Mg2Pt3Sn2 [P-4m2] / derived from VASP (r2SCAN) and from the RPA on formation and cohesion (on r2SCAN's orbitals) / excess of the RPA's formation energy over the functional's: -0.005 eV per atom
Y2CuGe4O12 [P-1] / r2SCAN+U+rVV10 / formation energy: -2.37 eV per atom
β-NaFeO2-type zinc germanium nitride / r²SCAN / formation energy: -0.34 eV per atom
orthorhombic perovskite sodium antimonate / diffusion Monte Carlo on cohesion (with LDA's fixed nodes, against r2SCAN) / correction by diffusion Monte Carlo to the cohesive energy: 0.04 eV per atom
rutile SnO2 [P42/mnm] / AFQMC on cohesion (against r2SCAN) / correction by AFQMC to the cohesive energy: 0.04 eV per atom
wurtzite manganese(II) oxide / r²SCAN / magnetic moment: 0.00 μB per atom
HfMnGe [P-62m] / the RPA on a reaction (on r2SCAN's orbitals) / energy given off on taking up N2 by the RPA: 4.38 eV per molecule
Ni3Rh4 [I4/mmm] / r²SCAN / bulk modulus: 220 GPa